DFT results

- GaN, gallium-site zinc neighboring gallium-site indium, charge 0, spin 1/2, about Cs symmetry, nucleus: Ga with 4 N at 1.93 to 1.96 Å, 5.04 Å from the atom with the most spin, mean of 2 alike: PBEsol on HSE06 geometries e²qQ/h for ⁶⁹Ga -6.07 MHz, local spin population from Voronoi analysis 0.002 electrons